HSE06 predicts that RaAs2O6 (P-31m, no. 162) has a C33 of 170.7 GPa, a C44 of 40.30 GPa, a Hill-averaged Poisson ratio of 0.290, a polycrystalline longitudinal elastic wave velocity v_l of 5.633 km/s, a polycrystalline shear wave velocity of 3.061 km/s and a Θ_D (elastic) of 422.3 K.
r2SCAN predicts that Hf5Ru3 (P4/mmm) has a C33 of 265.8 GPa, a C44 of 83.77 GPa, a Hill-averaged Poisson ratio of 0.277, a polycrystalline longitudinal elastic wave velocity v_l of 4.593 km/s, a polycrystalline shear wave velocity of 2.551 km/s and a Θ_D (elastic) of 322.8 K.
rVV10 predicts that Mo2Zr2S5Te3 (P3m1) has a C33 of 53.89 GPa, a C44 of 7.66 GPa and a Hill-averaged Poisson ratio of 0.343.
PBEsol predicts that ZrTlAl2 (P4/mmm, no. 123) has a C33 of 139.8 GPa, a C44 of 41.52 GPa and a Hill-averaged Poisson ratio of 0.351.
PBEsol predicts that LaYScAlO6 (R3, no. 146) has a C33 of 251.6 GPa, a C44 of 77.93 GPa, a Hill-averaged Poisson ratio of 0.275, a polycrystalline longitudinal elastic wave velocity v_l of 7.116 km/s, a polycrystalline shear wave velocity of 3.963 km/s and a Θ_D (elastic) of 579.8 K.
PBEsol gives Mo3WTi2C6 (P-3m1, no. 164) a C33 of 500.2 GPa, a C44 of 217.5 GPa, a Hill-averaged Poisson ratio of 0.278, a polycrystalline longitudinal elastic wave velocity v_l of 8.009 km/s, a polycrystalline shear wave velocity of 4.444 km/s and a Θ_D (elastic) of 683.0 K.
r2SCAN gives Ba6NiAu (P-31c, no. 163) (at the lattice parameters of Ba6NiCu) a C33 of 28.79 GPa, a C44 of 6.64 GPa, a Hill-averaged Poisson ratio of 0.266, a polycrystalline longitudinal elastic wave velocity v_l of 2.271 km/s, a polycrystalline shear wave velocity of 1.282 km/s and a Θ_D (elastic) of 115.1 K.
HSE06 gives Cr4Al (I4/m, no. 87) a C33 of 458.2 GPa, a C44 of 146.0 GPa, a Hill-averaged Poisson ratio of 0.251, a polycrystalline longitudinal elastic wave velocity v_l of 8.050 km/s, a polycrystalline shear wave velocity of 4.638 km/s and a Θ_D (elastic) of 676.8 K.
HISS predicts that Mg2CoAl (P63/mmc, no. 194) (at the lattice parameters of Mg2PtAl) has a C33 of 58.44 GPa, a C44 of 34.98 GPa, a Hill-averaged Poisson ratio of 0.314, a polycrystalline longitudinal elastic wave velocity v_l of 5.232 km/s, a polycrystalline shear wave velocity of 2.726 km/s and a Θ_D (elastic) of 348.9 K.
r2SCAN gives Ir3Zn4 (R-3m, no. 166) a C33 of 269.5 GPa, a C44 of 31.54 GPa, a Hill-averaged Poisson ratio of 0.378, a polycrystalline longitudinal elastic wave velocity v_l of 4.267 km/s, a polycrystalline shear wave velocity of 1.888 km/s and a Θ_D (elastic) of 258.4 K.
r2SCAN gives SrCu2PbSb2 (P-3m1, no. 164) a C33 of 67.64 GPa, a C44 of 29.23 GPa, a Hill-averaged Poisson ratio of 0.275, a polycrystalline longitudinal elastic wave velocity v_l of 3.639 km/s, a polycrystalline shear wave velocity of 2.027 km/s and a Θ_D (elastic) of 228.4 K.
PBEsol gives CaIn2GeO6 (R-3, no. 148) a C33 of 116.0 GPa, a C44 of 41.34 GPa, a Hill-averaged Poisson ratio of 0.255, a polycrystalline longitudinal elastic wave velocity v_l of 5.754 km/s, a polycrystalline shear wave velocity of 3.302 km/s and a Θ_D (elastic) of 461.5 K.